Simulation summary

Within r2SCAN+rVV10//rev-vdW-DF2, N(ads) on Mo(110) precovered with C5H5 at 2.3 groups/nm² (1.75 nm² surface supercell) (remark: the same calculation in rev-vdW-DF2 missed its lab check on clean surfaces; the clean surface's cell may differ in width) is found to have an E_ads − E_ads(clean surface), positive if weaker of -0.16 eV.